ZnO [P3m1], +2.4% biaxial strain in the (0001) plane by Tersoff (force field) -> strain energy E<sub>s</sub> 9.354 meV per atom, average in-plane stress (tensile positive) 5.281 GPa
BeHg2Zn2Se5 [I-4m2], +2.4% uniaxial strain along [100], other dimensions held by PET-OMAD-S+D3(BJ) (machine-learned potential) -> strain energy E<sub>s</sub> 3.990 meV per atom, uniaxial stress σ (positive in tension) 2.313 GPa
AlIn<sub>3</sub>N<sub>4</sub> [P-43m], (001) plane strained biaxially by -1% by PET-MAD-S 1.6 (machine-learned potential) -> strain energy E<sub>s</sub> 1.561 meV per atom, average in-plane stress (tensile positive) -1.812 GPa
Cd2Sn2As2BiSb [C2], +2.4% uniaxial strain along [100] by SevenNet-l3i5+D3(BJ) (machine-learned potential) -> strain energy E<sub>s</sub> 1.493 meV per atom, uniaxial stress σ (positive in tension) 0.641 GPa